{"formula": "a-In–Ga–Zn–O with cation ratio In:Ga:Zn = 3:1:2", "case": "O atom (neighbours Ga at 1.83 Å (which has 4 O), In at 2.11 Å (5 O), Zn at 2.18 Å (4 O), In at 2.33 Å (6 O); 1.65 Å from the defect) at an O vacancy (charge +2; the missing O was bonded to 1 In, 2 Ga and 1 Zn; nearest metals Zn at 2.2 Å, Ga at 2.3 Å, Ga at 2.4 Å, In at 2.5 Å and Zn at 3.4 Å), spectral broadening 1 eV, measured ZnO peak used as the energy calibration standard", "xc": "LAK with a full core hole on r²SCAN geometries", "remark": "such values missed their lab check; a learned potential made the glass", "onset of the O K-edge absorption (where the cross-section reaches 0.25 Mb) [eV]": 532.12, "centroid of the O K-edge absorption (over 528 to 548 eV) [eV]": 538.36, "peak energy of the O K-edge absorption (1st of 3 peaks) [eV]": 534.5, "peak energy of the O K-edge absorption (2nd of 3 peaks) [eV]": 536.9, "peak energy of the O K-edge absorption (3rd of 3 peaks) [eV]": 543.9}